{"compound": "(0001)-oriented wurtzite Al₀.₆₇Sc₀.₃₃N between shorted (111)-oriented platinum electrodes", "system": "8 cation planes thick, ordered alloy with zigzag chains of the rarer cation, fcc Pt strained to fit the film, abrupt single-domain model, with 1/3 H added for each outermost cation at its top interface, polarized away from the top interface, at the interface that the polarization points away from", "method": "r2SCAN+rVV10", "remark": "not checked against measurements", "greatest height of the film's N beyond its outermost cations [Å]": 0.58}